r2SCAN gives Sc$_4$NiPd$_2$ intermetallic (No. 166) a nearest-neighbour bond length d(Sc–Pd) of 2.75 Å and a nearest-neighbour bond length d(Sc–Ni) of 2.78 Å.
r2SCAN+rVV10 predicts that C14H12CoN4O5 (C2/m) has a nearest-neighbour bond length d(O–H) of 0.97 Å, a nearest-neighbour bond length d(C–H) of 1.08 Å, a smallest nitrogen–nitrogen separation d$_{min}$ of 1.15 Å, a nearest-neighbour bond length d(C–O) of 1.25 Å, a nearest-neighbour bond length d(C–N) of 1.35 Å and a smallest carbon–carbon separation d$_{min}$ of 1.37 Å.
r2SCAN gives PdAu$_3$Zn$_8$ intermetallic (No. 1) a nearest-neighbour bond length d(Pd–Zn) of 2.52 Å, a nearest-neighbour bond length d(Au–Zn) of 2.55 Å and a smallest zinc–zinc separation d$_{min}$ of 2.57 Å.
r2SCAN predicts that MnPd4Zn5 (P4/mmm) has a nearest-neighbour bond length d(Pd–Zn) of 2.61 Å and a nearest-neighbour bond length d(Mn–Zn) of 2.65 Å.
r2SCAN predicts that TaNi$_4$Ir intermetallic (No. 216) has a smallest nickel–nickel separation d$_{min}$ of 2.31 Å, a nearest-neighbour bond length d(Ni–Ir) of 2.73 Å and a nearest-neighbour bond length d(Ta–Ni) of 2.74 Å.
r2SCAN predicts that LaNiGa$_6$ intermetallic (No. 123) has a smallest gallium–gallium separation d$_{min}$ of 2.42 Å, a nearest-neighbour bond length d(Ni–Ga) of 2.49 Å and a nearest-neighbour bond length d(La–Ga) of 3.25 Å.
r2SCAN+U predicts that Ce$_5$C$_2$Br$_9$ (No. 62) has a smallest carbon–carbon separation d$_{min}$ of 1.46 Å, a nearest-neighbour bond length d(Ce–C) of 2.28 Å and a nearest-neighbour bond length d(Ce–Br) of 2.90 Å.
r2SCAN gives Ca$_2$Rh$_4$ZnGa$_3$ intermetallic (No. 115) a nearest-neighbour bond length d(Rh–Ga) of 2.45 Å, a nearest-neighbour bond length d(Rh–Zn) of 2.47 Å and a nearest-neighbour bond length d(Ca–Rh) of 3.19 Å.
r2SCAN gives Y$_2$Mn$_4$Al$_3$C$_3$ (yttrium manganese aluminum carbide) (No. 15) a nearest-neighbour bond length d(Mn–C) of 1.96 Å, a nearest-neighbour bond length d(Y–C) of 2.41 Å and a smallest aluminum–aluminum separation d$_{min}$ of 2.68 Å.
r2SCAN gives CaMg$_5$In$_6$ intermetallic (No. 71) a nearest-neighbour bond length d(Mg–In) of 3.09 Å and a nearest-neighbour bond length d(Ca–In) of 3.23 Å.
r2SCAN predicts that Ag$_3$Al$_2$F$_9$ (silver aluminum fluoride) (No. 167) has a nearest-neighbour bond length d(Al–F) of 1.74 Å and a nearest-neighbour bond length d(Ag–F) of 2.66 Å.
r2SCAN+rVV10 predicts that C$_{12}$H$_{16}$B$_2$Mg (No. 14) has a nearest-neighbour bond length d(C–H) of 1.08 Å, a nearest-neighbour bond length d(B–C) of 1.53 Å and a nearest-neighbour bond length d(Mg–C) of 2.36 Å.
r2SCAN+rVV10 predicts that C$_{14}$H$_{18}$Cl$_4$MoN$_2$ (No. 12) has a nearest-neighbour bond length d(H–C) of 1.08 Å, a nearest-neighbour bond length d(N–C) of 1.34 Å, a smallest carbon–carbon separation d$_{min}$ of 1.38 Å, a nearest-neighbour bond length d(N–Mo) of 2.19 Å and a nearest-neighbour bond length d(Mo–Cl) of 2.35 Å.
r2SCAN gives YAgZnF$_6$ (yttrium silver zinc fluoride) (No. 163) a nearest-neighbour bond length d(Zn–F) of 2.04 Å, a nearest-neighbour bond length d(Y–F) of 2.19 Å and a nearest-neighbour bond length d(Ag–F) of 2.47 Å.
r2SCAN+U+rVV10 gives MnFeCl6 (C2/m) a nearest-neighbour bond length d(Fe–Cl) of 2.31 Å and a nearest-neighbour bond length d(Mn–Cl) of 2.31 Å.
r2SCAN+rVV10 gives AgBiSe2 (R-3m) a nearest-neighbour bond length d(Ag–Se) of 2.45 Å and a nearest-neighbour bond length d(Bi–Se) of 2.92 Å.
r2SCAN gives Ca$_2$LaAu$_2$ intermetallic (No. 11) a smallest gold–gold separation d$_{min}$ of 2.99 Å, a nearest-neighbour bond length d(Ca–Au) of 3.04 Å and a nearest-neighbour bond length d(La–Au) of 3.08 Å.
r2SCAN gives Ni$_6$Zn$_5$Al intermetallic (No. 10) a nearest-neighbour bond length d(Ni–Al) of 2.47 Å and a nearest-neighbour bond length d(Ni–Zn) of 2.47 Å.
r2SCAN gives HgNi$_2$S$_3$ (mercury nickel sulfide) (No. 164) a nearest-neighbour bond length d(Ni–S) of 2.20 Å and a nearest-neighbour bond length d(Hg–Ni) of 2.73 Å.
r2SCAN gives MgV$_4$S$_8$ (magnesium vanadium sulfide) (No. 2) a nearest-neighbour bond length d(V–S) of 2.32 Å and a nearest-neighbour bond length d(Mg–S) of 2.56 Å.
r2SCAN+rVV10 predicts that C$_5$H$_4$N$_4$S (No. 72) has a nearest-neighbour bond length d(H–N) of 1.03 Å, a nearest-neighbour bond length d(C–H) of 1.08 Å, a nearest-neighbour bond length d(C–N) of 1.31 Å, a smallest carbon–carbon separation d$_{min}$ of 1.40 Å and a nearest-neighbour bond length d(C–S) of 1.66 Å.
r2SCAN gives Mg$_3$Pd$_2$Ga$_7$ intermetallic (No. 15) a nearest-neighbour bond length d(Pd–Ga) of 2.52 Å and a nearest-neighbour bond length d(Mg–Pd) of 2.71 Å.
r2SCAN predicts that Y$_2$Ni$_4$SnGe$_3$ (yttrium nickel tin germanide) (No. 115) has a nearest-neighbour bond length d(Ni–Ge) of 2.32 Å, a nearest-neighbour bond length d(Ni–Sn) of 2.48 Å and a nearest-neighbour bond length d(Y–Ge) of 3.10 Å.
r2SCAN predicts that CsIrO$_3$ (cesium iridium oxide) (No. 194) has a nearest-neighbour bond length d(Ir–O) of 1.97 Å and a nearest-neighbour bond length d(Cs–O) of 3.22 Å.
r2SCAN gives SrZrRuO$_6$ (strontium zirconium ruthenium oxide) (No. 163) a nearest-neighbour bond length d(Ru–O) of 1.92 Å, a nearest-neighbour bond length d(Zr–O) of 2.09 Å and a nearest-neighbour bond length d(Sr–O) of 2.53 Å.
r2SCAN gives CoIr$_4$ intermetallic (No. 166) a nearest-neighbour bond length d(Co–Ir) of 2.59 Å and a smallest iridium–iridium separation d$_{min}$ of 2.70 Å.
r2SCAN predicts that Na$_6$Be$_2$O$_5$ (sodium beryllium oxide) (No. 136) has a nearest-neighbour bond length d(Be–O) of 1.54 Å and a nearest-neighbour bond length d(Na–O) of 2.25 Å.
r2SCAN gives Zr$_5$Nb intermetallic (No. 189) a smallest zirconium–zirconium separation d$_{min}$ of 3.05 Å and a nearest-neighbour bond length d(Zr–Nb) of 3.11 Å.
r2SCAN+rVV10 gives RbTlSe$_2$ (rubidium thallium selenide) (No. 140) a nearest-neighbour bond length d(Tl–Se) of 2.69 Å and a nearest-neighbour bond length d(Rb–Se) of 3.54 Å.
r2SCAN+rVV10 predicts that C$_{15}$H$_9$I$_2$N (No. 2) has a nearest-neighbour bond length d(C–H) of 1.08 Å, a nearest-neighbour bond length d(C–N) of 1.30 Å, a smallest carbon–carbon separation d$_{min}$ of 1.37 Å and a nearest-neighbour bond length d(C–I) of 2.11 Å.
r2SCAN+rVV10 predicts that Cs$_3$K$_3$CaI$_8$ (cesium potassium calcium iodide) (No. 166) has a nearest-neighbour bond length d(Ca–I) of 3.17 Å, a nearest-neighbour bond length d(K–I) of 3.49 Å and a nearest-neighbour bond length d(Cs–I) of 3.78 Å.
r2SCAN+rVV10 gives RbEuPS$_4$ (No. 11) a nearest-neighbour bond length d(P–S) of 2.03 Å, a nearest-neighbour bond length d(Eu–S) of 2.93 Å and a nearest-neighbour bond length d(Rb–S) of 3.41 Å.